DFT results

With r2SCAN meta-GGA, we obtain for KNaNi2Rh2AlSi3 in P4mm a bulk elastic modulus of 39 GPa.
Calculations on Ba3Ga2N4 in Pnna with r²SCAN+rVV10 yield a magnetic moment of 0.00 μB/atom.
Calculations on Ag2GaO3 in C2/m with r2SCAN meta-GGA yield a computed electronic band gap of 0.42 eV.
Calculations on Au3CaCuSi4Y3 in C2/m with r2SCAN meta-GGA yield a formation energy per atom of -0.82 eV per atom.
With r2SCAN meta-GGA, we obtain for CHf2N4 in Immm an energy relative to competing phases of -44 meV per atom.
With r²SCAN+rVV10, we obtain for CsGaO8Se2 in P-3 an average volume per atom of 15.7 Å³ per atom.
With r2SCAN meta-GGA, we obtain for a neutral N vacancy in Zn16GaGe15N32 in P1 a change in net magnetic moment per vacancy of 0.00 μ_B.
Calculations on Ca2Pt8P in Amm2 with r2SCAN meta-GGA (remark: another defect is cheaper) yield a minimum site-exchange energy of two unlike atoms of 3.24 eV.
With r²SCAN+rVV10, we obtain for CdCl5Zn2 in C2/m a formation energy per atom of -1.31 eV per atom.
Calculations on AgRhS2 in P6_3/mmc with r²SCAN+rVV10 yield a crystallographic density Dx of 5.99 g/cc, an energy relative to competing phases of -4 meV per atom and a cohesive energy per atom of 4.24 eV per atom.
Calculations on the (010) surface of CuAsTe in Pnma with r2SCAN meta-GGA yield a work function of 5.03 eV.
With r2SCAN meta-GGA, we obtain for LiMo16O56TcZn6 in P1 a tensile modulus of 31 GPa.
Calculations on As3Cs5CuSe12Y9 in P321 with r²SCAN+rVV10 yield a magnetic moment of 0.00 μB/atom.
Calculations on MnN18Nb35 in P1 with r2SCAN meta-GGA yield a crystallographic density Dx of 8.16 g/cc, an energy relative to competing phases of 19 meV per atom and a cohesive energy per atom of 6.85 eV per atom.
Calculations on Ca4Bi2O9 in P-3c1 with r2SCAN meta-GGA yield a bulk elastic modulus of 110 GPa.
With r²SCANh, we obtain for N5ORb5Ti3 in Ima2 an average volume per atom of 20.6 Å³ per atom.
Calculations on Mg3Pd in P6_3/mmc with r2SCAN meta-GGA yield a shear modulus G of 21 GPa and a tensile modulus of 56 GPa.
Calculations on cubic inverse perovskite Ca3GeO with r2SCAN meta-GGA yield a magnetic moment of 0.00 μB/atom.
With r²SCAN+rVV10, we obtain for C9F2KNb2Sc4Zr4 in R-3m a shear modulus G of 107 GPa and a tensile modulus of 266 GPa.
With r²SCAN+D4, we obtain for O15S2Te3 in P-1 a magnetic moment of 0.00 μB/atom.
Calculations on a neutral Hf vacancy in Hf3Zn5 in R-3m (Hf-rich) with r2SCAN meta-GGA yield an E_form of 1.26 eV.
With r2SCAN meta-GGA, we obtain for Co3Ga2Ge in Pmma a shear modulus G of 58 GPa and a tensile modulus of 158 GPa.
With r2SCAN meta-GGA, we obtain for the (100) surface of ScTiFe4 in F-43m a surface energy σ of 2.42 J m-2.
Calculations on NbSeF9 in R3 with HSE06 hybrid DFT yield a computed smallest direct band-gap energy Eg,dir of 7.05 eV.
Calculations on Ir2OTaTi3(210) surface in Fd-3m with r2SCAN meta-GGA yield a surface energy σ of 2.52 J m-2.
With r2SCAN meta-GGA, we obtain for GaGeLiN4Si in Pc a magnetic moment of 0.00 μB/atom.
Calculations on orthorhombic BaCu2Se2 with r2SCAN meta-GGA yield a formation energy per atom of -1.05 eV per atom.
With r²SCAN+rVV10, we obtain for Cd16S15 in I-43m a bulk elastic modulus of 55 GPa.
With r²SCAN+rVV10, we obtain for MgSc2ZrTe6 in P-31m a crystallographic density Dx of 5.45 g/cc, an energy relative to competing phases of 23 meV per atom and a cohesive energy per atom of 4.35 eV per atom.
With r²SCAN+rVV10, we obtain for thiospinel CuIr2S4 a formation energy per atom of -0.49 eV per atom.
With the study of doping limits (r²SCAN+rVV10, against HSE06's band edges), we obtain for chalcopyrite AgInTe2 a p-type Fermi-level pinning energy above the valence-band maximum of -0.11 eV and a CBM energy minus n-type Fermi-level pinning energy of 0.20 eV.
With r2SCAN meta-GGA, we obtain for LaO9Ta2V in P2_1 a formation energy per atom of -3.13 eV per atom.